Computed values

Compound & System & Method & Remark & Result \\
\hline
gas-phase reaction Mo(CO)5 + SiH(OSiH3)3 → MoH(Si(OSiH3)3)(CO)5 & second reactant: a molecular model of a hydride; surface modeled: silica & transition-state theory with Eckart tunneling on ωB97M-V//ωB97X-D3(BJ) & not checked against measurements; in ωB97M-V at 300 °C it's limited by collisions, so only an upper bound; a lower saddle may exist; part of the path wasn't followed, so the barrier may be higher; overstated, as the saddle lies below the reactants & log10 of the reaction efficiency k/k_coll at 100 °C in the high-pressure limit 0.0; log10 of the reaction efficiency k/k_coll at 200 °C in the high-pressure limit 0.0; log10 of the reaction efficiency k/k_coll at 300 °C in the high-pressure limit 0.0; log10 of the reaction efficiency k/k_coll at 400 °C in the high-pressure limit -0.3 \\
protolytic elimination of HCl from SiHCl(OH)₂ + H₂O to form SiH(OH)₃ in the gas phase & - & transition-state theory with Eckart tunneling on ωB97M-V//ωB97X-D3(BJ) & this method missed its lab check on rates & log10 of the reaction efficiency k/k_coll at 100 °C in the high-pressure limit -13.5; log10 of the reaction efficiency k/k_coll at 200 °C in the high-pressure limit -11.8; log10 of the reaction efficiency k/k_coll at 300 °C in the high-pressure limit -10.6; log10 of the reaction efficiency k/k_coll at 400 °C in the high-pressure limit -9.8 \\
gas-phase addition MoO₂(acac)2 + HCHO -> Mo(HCOO)(acac)2(OH), where acac is acetylacetonate & acac: acetylacetonate & transition-state theory with Eckart tunneling on ωB97M-V//ωB97X-D3(BJ) & not checked against measurements; needs a change of spin, so may be far slower; may be far slower at low pressure; a path in another spin may be far faster & log10 reaction probability per collision (100 °C, triplet channel, high-pressure limit) -36.1; log10 reaction probability per collision (200 °C, triplet channel, high-pressure limit) -29.5; log10 reaction probability per collision (300 °C, triplet channel, high-pressure limit) -25.1; log10 reaction probability per collision (400 °C, triplet channel, high-pressure limit) -22.0 \\
the gas-phase protolysis Ta(CH3O)(CH3)2Cl2 + CH3OH → Ta(CH3O)2(CH3)Cl2 + CH4 & - & transition-state theory with Eckart tunneling on ωB97M-V//ωB97X-D3(BJ) & this method missed its lab check on rates & log10 of the reaction efficiency k/k_coll at 100 °C in the high-pressure limit -8.2; log10 of the reaction efficiency k/k_coll at 200 °C in the high-pressure limit -7.8; log10 of the reaction efficiency k/k_coll at 300 °C in the high-pressure limit -7.5; log10 of the reaction efficiency k/k_coll at 400 °C in the high-pressure limit -7.3 \\
gas-phase ligand metathesis Hf(N(CH₃)₂)4 + SiH₂Cl₂ ⟶ Hf(N(CH₃)₂)3Cl + SiH₂ClN(CH₃)₂ & - & transition-state theory with Eckart tunneling on ωB97M-V//ωB97X-D3(BJ) & not checked against measurements; a far lower saddle may exist; overstated, as the saddle lies below the reactants & log10 of the reaction efficiency k/k_coll at 100 °C in the high-pressure limit -1.1; log10 of the reaction efficiency k/k_coll at 200 °C in the high-pressure limit -2.3; log10 of the reaction efficiency k/k_coll at 300 °C in the high-pressure limit -3.1; log10 of the reaction efficiency k/k_coll at 400 °C in the high-pressure limit -3.6 \\
gas-phase reaction Rh(hfac)(CO)₂ + H₂O → RhH(hfac)(OH)(CO)₂ & hfac: hexafluoroacetylacetonate & transition-state theory with Eckart tunneling on ωB97M-V//ωB97X-D3(BJ) & this method missed its lab check on rates; may be far slower at low pressure & log10 of the reaction efficiency k/k_coll at 100 °C in the high-pressure limit -28.7; log10 of the reaction efficiency k/k_coll at 200 °C in the high-pressure limit -23.5; log10 of the reaction efficiency k/k_coll at 300 °C in the high-pressure limit -20.0; log10 of the reaction efficiency k/k_coll at 400 °C in the high-pressure limit -17.6 \\
protolytic elimination of CH₄ from Ga(CH₃)₂Cl + HCl to form Ga(CH₃)Cl₂ in the gas phase & - & transition-state theory with Eckart tunneling on ωB97M-V//ωB97X-D3(BJ) & this method missed its lab check on rates & log10 of the reaction efficiency k/k_coll at 100 °C in the high-pressure limit -9.7; log10 of the reaction efficiency k/k_coll at 200 °C in the high-pressure limit -8.5; log10 of the reaction efficiency k/k_coll at 300 °C in the high-pressure limit -7.6; log10 of the reaction efficiency k/k_coll at 400 °C in the high-pressure limit -7.0 \\
gas-phase oxidative addition Ir(EtCp)(CO) + CH4 → IrH(EtCp)(CH3)(CO) & - & transition-state theory with Eckart tunneling on ωB97M-V//ωB97X-D3(BJ) & this method missed its lab check on rates; needs a change of spin, so may be far slower; may be far slower at low pressure; a path in another spin may be far faster; strong spin-orbit coupling is left out & log10 reaction probability per collision (100 °C, triplet channel, high-pressure limit) -23.7; log10 reaction probability per collision (200 °C, triplet channel, high-pressure limit) -19.5; log10 reaction probability per collision (300 °C, triplet channel, high-pressure limit) -16.6; log10 reaction probability per collision (400 °C, triplet channel, high-pressure limit) -14.6 \\
abstraction Al(CH₃CH(CH₃)O)(CH₃)₂ + CF₃ → Al(CH₃CH(CH₂)O)(CH₃)₂ + CHF₃ in the gas phase & - & transition-state theory with Eckart tunneling on ωB97M-V//ωB97X-D3(BJ) & - & log10 of the reaction efficiency k/k_coll at 100 °C in the high-pressure limit -8.7; log10 of the reaction efficiency k/k_coll at 200 °C in the high-pressure limit -8.2; log10 of the reaction efficiency k/k_coll at 300 °C in the high-pressure limit -7.8; log10 of the reaction efficiency k/k_coll at 400 °C in the high-pressure limit -7.5 \\
the gas-phase protolysis ZrClI3 + HI → ZrI4 + HCl & - & transition-state theory with Eckart tunneling on ωB97M-V//ωB97X-D3(BJ) & this method missed its lab check on rates & log10 of the reaction efficiency k/k_coll at 100 °C in the high-pressure limit -10.4; log10 of the reaction efficiency k/k_coll at 200 °C in the high-pressure limit -9.0; log10 of the reaction efficiency k/k_coll at 300 °C in the high-pressure limit -8.1; log10 of the reaction efficiency k/k_coll at 400 °C in the high-pressure limit -7.5 \\